Calculated properties

formula & space group & system & theory & remark & E$_{form}$ [eV] \\
\hline
Ba$_3$Fe$_2$SnO$_9$ & P4/mmm & neutral point defect $\mathrm{V_{Ba}}$ (site 2 of 2), 30-atom supercell, referenced to the pure elements & DFT-HSE06 & doubtful: it includes the strain energy of another functional's geometry & 10.6 \\